Simulation summary

According to r²SCAN-D4//rev-vdW-DF2, solid Sn(C7H11N2)2 (C7H11N2 has SMILES CN(C)Cc1ccc[n-]1) (molecular crystal, space group P21/c, 4 formula units per primitive cell) (remark: the same calculation in rev-vdW-DF2 missed its lab check on differences between like compounds; melting and decomposition are ignored; this method overstates metal-organics' vapor pressures, on average over tenfold) has a log10 vapour pressure (Pa) at 25 °C of -4.1, a log10 vapour pressure (Pa) at 125 °C of 1.1, a log10 vapour pressure (Pa) at 175 °C of 2.7, a log10 vapour pressure (Pa) at 225 °C of 4.1 and a sublimation point at 1 Torr of 428 K.
According to PBE0-D4//rev-vdW-DF2, solid Mo2Cl10 (molecular crystal, space group P21/c, 4 formula units per primitive cell) (remark: the same calculation in rev-vdW-DF2 missed its lab check on differences between like compounds; melting and decomposition are ignored; the crystal's vibrations may need more k-points; the crystal's electronic state is unsure) has a log10 vapour pressure (Pa) at 25 °C of 0.9, a log10 vapour pressure (Pa) at 75 °C of 2.9, a log10 vapour pressure (Pa) at 125 °C of 4.4, a log10 vapour pressure (Pa) at 175 °C of 5.5 and a sublimation point at 1 Torr of 327 K.
According to r²SCAN-D4//rev-vdW-DF2, solid Mg(C9H15BN)2 (C9H15BN has SMILES CC1=CB(N(C)C)C=C(C)[CH-]1) (molecular crystal, space group P21/c, 2 formula units per primitive cell) (remark: the same calculation in rev-vdW-DF2 missed its lab check on differences between like compounds; melting and decomposition are ignored; this method overstates metal-organics' vapor pressures, on average over tenfold; a very soft mode may overstate the entropy and pressure) has a log10 vapour pressure (Pa) at 25 °C of -1.2, a log10 vapour pressure (Pa) at 100 °C of 2.7, a log10 vapour pressure (Pa) at 150 °C of 4.5, a log10 vapour pressure (Pa) at 200 °C of 5.9 and a sublimation point at 1 Torr of 361 K.
According to r²SCAN-D4//rev-vdW-DF2, solid Bi(C15H39N4Si3) (C15H39N4Si3 has SMILES C[Si](C)(C)[N-]CCN(CC[N-][Si](C)(C)C)CC[N-][Si](C)(C)C) (molecular crystal, space group R-3, 2 formula units per primitive cell) (remark: the same calculation in rev-vdW-DF2 missed its lab check on differences between like compounds; melting and decomposition are ignored; this method overstates metal-organics' vapor pressures, on average over tenfold) has a log10 vapour pressure (Pa) at 25 °C of -2.5, a log10 vapour pressure (Pa) at 100 °C of 1.8, a log10 vapour pressure (Pa) at 150 °C of 3.8, a log10 vapour pressure (Pa) at 200 °C of 5.3 and a sublimation point at 1 Torr of 381 K.
According to rev-vdW-DF2, solid Cu2(C9H19N2O)2 (C9H19N2O has SMILES CCOC(=NC(C)C)[N-]C(C)C) (molecular crystal, space group P21/c, 2 formula units per primitive cell) (remark: this method missed its lab check on differences between like compounds; melting and decomposition are ignored; this method overstates metal-organics' vapor pressures, on average over tenfold; a very soft mode may overstate the entropy and pressure; this functional's sublimation energies depend on the pseudopotentials) has a log10 vapour pressure (Pa) at 100 °C of -0.1 and a log10 vapour pressure (Pa) at 150 °C of 2.3.